Computed values

1. amorphous Ga-Zn oxide (Ga:Zn = 1:1), Zn atom (bonded to 4 O; 3.76 Å from the defect) at an O vacancy (charge 0; the missing O was bonded to 2 Ga and 2 Zn; nearest metals Ga at 1.4 Å, Ga at 1.6 Å, Zn at 2.3 Å, Zn at 2.8 Å and Zn at 2.9 Å): LAK on r²SCAN geometries (remark: such values missed their lab check; a learned potential made the glass) nuclear quadrupole coupling constant C_Q of ⁶⁷Zn -21.4 MHz
2. Ir on Pt's site beside a vacancy of S in free-standing monolayer 1T-PtS2: r²SCAN+rVV10 stable defect charge q (E$_{F}$ = midgap) 0.00 e
3. amorphous HfO2 with 6.7 OH per nm², surface Hf atom (bonded to 6 O, and to F of the adsorbate; 3.3 Å below the adsorbate-free surface's top heavy atom; one of 2 alike) beside reacted F2 (split into 2 × F (on Hf)), coverage 0.84 per nm²: r²SCAN on r²SCAN+rVV10 geometries (remark: one small patch, and a learned potential made the glass; other products may be lower) Bader charge on Hf in the ground state 2.64 e, q$_{Bader}$(Hf) with the core hole (hole charge included) 2.79 e, full span of initial-state Hf 4f7/2 XPS shifts within the set of like atoms (highest − lowest) 0.25 eV
4. amorphous Si$_{3}$N$_{4}$ with surface densities of 4.3 NH$_{2}$ and 4.3 NH per nm², reaction N-H* + MoCl5 → N-MoCl4* + HCl at a full inhibitor layer of HCOOH (bound by HCOOH + NH2* → CHO2* + NH3; 4.3 per nm²), less one molecule per cell,, A = 1.16 nm², P = 10 Pa: transition-state theory on HSE06-D3(BJ)//r²SCAN+rVV10 (remark: not checked against measurements; its edge-sharing tetrahedra may be unusually reactive; one patch of a glass that a learned potential made; the slab has a lower form; with estimated vibrations) log10(net TOF / s⁻¹) at 250 °C, without competing reactions 0.8, log10(net TOF / s⁻¹) at 400 °C, without competing reactions 0.6, log10(net TOF / s⁻¹) at 550 °C, without competing reactions 0.4
5. 5-atom W cluster on bare WC(0001), ending in W, unreacted adsorbed state: RPBE (remark: the same calculation in r2SCAN+rVV10 missed its lab check) energy of the heaped or upright form less the flat-lying form 0.84 eV
6. SiCH₃ on tetragonal WSi₂(112) with Si termination: rev-vdW-DF2 (remark: this method missed its lab check) formation energy relative to CH$_{4}$(g), SiH$_{4}$(g) and H$_{2}$(g) -0.17 eV
7. amorphous InGaZnO4 of low density (5.24 g/cm³), In atom (with a share of the trapped electrons; neighbours O at 2.09, 2.18, 2.19 and 2.19 Å; nearest metal In at 2.86 Å; 2.59 Å from the defect) at interstitial H (charge -1; as a hydroxyl; nearest metals In at 2.6 Å, Zn at 2.6 Å, Ga at 3.0 Å, Ga at 3.0 Å and Ga at 3.1 Å): r²SCAN ΔSCF (remark: not checked against measurements; a learned potential made the glass; metals trap two of the electrons, and in HSE06 such forms are almost never as stable as charge +1; without the cell's charged background, about 0.2 eV higher per unit of positive charge) In 3d XPS binding energy shift vs. the mean over In atoms in the defect-free film -0.37 eV
8. SiMe3(NMe2) adsorbed on 4H-SiC(0001), with one H on each top Si atom, coverage 1.02 per nm², intact: RPBE-D3//r²SCAN+rVV10 (remark: not checked against measurements) ΔE$_{ads}$ (negative means binding) -0.45 eV
9. gas-phase dissociation Ru(CO)3(NMe3) → Ru(CO)2(NMe3) + CO: r²SCAN-D4//ωB97X-D3(BJ) (remark: not checked against measurements) 0 K bond dissociation energy 1.92 eV
10. F on O's site in amorphous In-Zn oxide (In:Zn = 5:1), charge -1, as a fluoride ion, with two electrons trapped near it, with F bonded to Zn at 2.03 Å, Zn at 2.18 Å, In at 2.44 Å, In at 2.47 Å: DFT-r2SCAN (remark: a learned potential made the glass; the ion has left its site, so it's more like an interstitial near a neutral vacancy; in a larger cell the conduction band may take its electrons) highest harmonic frequency from a partial Hessian of the defect atoms only 346 cm-1, atoms-in-molecules (AIM) charge on that fluorine atom -0.81 e
11. Si (space group Fd-3m), cleavage through a sheet of interstitial H in the (111) plane, 7.8 H per nm² or 1 per primitive cell of the plane, neutral cell, cut between atomic planes 2.36 Å apart: DFT-r2SCAN (remark: the guests' form in the crystal is probably only metastable) rigid-body separation energy E$_{sep}$ at a crack opening of 0.25 Å 0.108 J/m2, rigid-body separation energy E$_{sep}$ at a crack opening of 0.36 Å 0.185 J/m2, rigid-body separation energy E$_{sep}$ at a crack opening of 0.45 Å 0.249 J/m2, rigid-body separation energy E$_{sep}$ at a crack opening of 0.65 Å 0.329 J/m2, rigid-body separation energy E$_{sep}$ at a crack opening of 0.9 Å 0.401 J/m2, rigid-body separation energy E$_{sep}$ at a crack opening of 1.4 Å 0.466 J/m2
12. clean (110) surface of NiAl, N atom (bonded to 2 C and Hf, and to Al of the surface) of intact adsorbed HfCp(NMe2)3, coverage 1.08 × 10¹⁴ cm⁻²: RPBE ΔSCF on r²SCAN+rVV10 geometries (remark: not checked against measurements; the hole is probably overscreened in this small cell) chemical shift ΔE$_{b}$ of the N 1s core level, vacuum-referenced by adding the adsorbate-free surface's work function, relative to N bound to 2 C and Hf in an isolated HfCp(NMe2)3 molecule 0.53 eV
13. 3-layer stack of MoSi2N4 in AbBcBbA BcCaCcB CaAbAaC stacking, stacking written from the bottom layer up, anion sites capitalized: rev-vdW-DF2 (remark: not checked against measurements) distance between neighboring atomic planes at the interface of layers 1 and 2 from the bottom 2.995 Å, distance between neighboring atomic planes at the interface of layers 2 and 3 from the bottom 2.995 Å
14. magnesium impurity at the (10$\bar{1}$2)[1$\bar{2}$10] symmetric tilt boundary in hexagonal close-packed ruthenium, area per solute atom of 0.69 nm²: DFT-r2SCAN (remark: not checked against measurements) E$_{seg}$^FS (substitutional site in bulk Ru → most stable site on either fracture surface, negative = bound) -2.33 eV
15. amorphous indium gallium zinc oxide with an atomic ratio of In:Ga:Zn = 2:2:1, Zn atom (bonded to 4 O; 2.41 Å from the defect) at interstitial H (charge -1; as a hydroxyl; nearest metals Zn at 2.4 Å, Ga at 2.5 Å, In at 2.5 Å, In at 3.0 Å and Ga at 3.2 Å): HSE06 on r²SCAN geometries (remark: such values missed their lab check; a learned potential made the glass; it may ionize in a larger cell; metals trap two of the electrons, and in HSE06 such forms are almost never as stable as charge +1) nuclear quadrupole coupling constant C_Q of ⁶⁷Zn -24.6 MHz
16. gaseous GaF⁺, doublet, cation of: gallium monofluoride: ωB97X-D3(BJ) internuclear separation R(Ga–F) 1.707 Å
17. C54 TiSi$_{2}$, complex of a Mn-on-Ti substitution and a vacancy on the Ti sublattice (Mn$_\text{Ti}$–V$_\text{Ti}$), ground-state configuration along the migration path: DFT-PBEsol (remark: a rival form or path lies close; not checked against measurements) minimum principal component of the elastic dipole tensor (positive = expansive) -14.7 eV, intermediate eigenvalue of the elastic dipole tensor (positive for lattice expansion) -12.4 eV, highest principal component of the elastic dipole tensor, P$_{max}$ (positive for expansion of the host) -8.6 eV
18. isolated neutral He–Fe diatomic system, lowest-energy state found, with respect to the isolated atoms: scalar-relativistic MP2 (remark: not checked against measurements) energy relative to the separated atoms at R = 0.6 Å 68.83 eV, energy relative to the separated atoms at R = 0.7 Å 41.24 eV, energy relative to the separated atoms at R = 0.8 Å 25.20 eV, energy relative to the separated atoms at R = 0.9 Å 15.69 eV, energy relative to the separated atoms at R = 1 Å 9.834 eV, energy relative to the separated atoms at R = 1.1 Å 6.203 eV
19. dimerized Si$_{0.5}$Ge$_{0.5}$(100)-(2×1) with all dimer atoms singly capped by chlorine, etch step (*Ge)(*Si)(*SiCl)GeCl + HCl(g) → (*Ge)(*SiCl)GeCl2 + *SiH (HCl breaking the Ge-Si back bond), at the Ge that starts bonded to Cl at 2.16, Si at 2.41, Si at 2.47 and Ge at 2.44 Å, whose 2.41 Å bond breaks, 1.22 nm² cell: HSE06-D3(BJ)//r²SCAN+rVV10 (remark: r2SCAN+rVV10 missed its lab check on barriers; a higher saddle may lie on the way; a lower path may exist; one random arrangement of the alloy; other bonds change too; the product probably lies well above its usual form) reverse barrier 0.93 eV
20. α-cristobalite SiO$_{2}$(101) with 4.9 single Si-OH groups per nm², reaction O-Ru(EtCp)* + H2 → O-RuH* + EtCpH (co-reactant's ligand exchange; following O-H* + Ru(EtCp)(dmpd) → O-Ru(EtCp)* + Hdmpd; the grafted Ru is bonded to one O and one OH of the surface; dmpd = 2,4-dimethylpentadienyl), periodic surface cell, 1.63 nm²: r²SCAN+rVV10 (remark: the reference surface relaxed to a lower form; the saddle covers only part of the step) d(H–C) at the TS (bond formed) 2.50 Å, d(Ru–H) at the TS (bond formed) 1.61 Å, TS bond length of the H–H bond that is cleaved 1.31 Å, length of the shortest of 5 scissile Ru–C bonds in the TS geometry 2.10 Å, TS bond length r(Ru–C), longest of 5 bonds broken in the reaction 2.31 Å, lower bound on the imaginary frequency of the transition state 269 cm-1
21. an isolated pair of neutral Kr and In atoms, lowest electronic state found, head-on collision, by centre-of-mass energy: scalar-relativistic CCSD(T) (remark: not checked against measurements) minimum internuclear distance at a collision energy of 1000 eV 0.677 Å, minimum internuclear distance at a collision energy of 3000 eV 0.4761 Å
22. H$_{2}$ on Co(0001): r²SCAN+rVV10//rev-vdW-DF2 (remark: the same calculation in rev-vdW-DF2 missed its lab check on binding energies) ΔG$_{ads}$ (harmonic approximation, 200 °C, 10 Pa) 0.59 eV, ΔG$_{ads}$ (harmonic approximation, 300 °C, 10 Pa) 0.78 eV, ΔG$_{ads}$ (harmonic approximation, 400 °C, 10 Pa) 0.97 eV
23. gaseous TiF3(NMe2), name: (dimethylamido)trifluorotitanium: binary-encounter-Bethe (BEB) theory on Hartree-Fock orbitals with an ωB97M-V threshold (remark: not checked against measurements; Hartree-Fock's electronic state may differ from DFT's) σ$_{ion}$ (total, electron impact, 10 eV) 0.0675 Å², σ$_{ion}$ (total, electron impact, 12 eV) 0.321 Å², σ$_{ion}$ (total, electron impact, 15 eV) 0.734 Å², σ$_{ion}$ (total, electron impact, 20 eV) 2.45 Å², σ$_{ion}$ (total, electron impact, 30 eV) 6.40 Å², σ$_{ion}$ (total, electron impact, 50 eV) 10.4 Å²
24. the gas-phase reaction Cu(hfac)(PEt3) → Cu(hfac) + PEt3, hfac: hexafluoroacetylacetonato: a collision-limit estimate on ωB97M(2)//PBE0-D3(BJ) (remark: not checked against measurements) log₁₀ of the upper-bound high-pressure-limit rate coefficient in s⁻¹ at 200 °C -5.8, log₁₀ of the upper-bound high-pressure-limit rate coefficient in s⁻¹ at 300 °C -1.5, log₁₀ of the upper-bound high-pressure-limit rate coefficient in s⁻¹ at 400 °C 1.6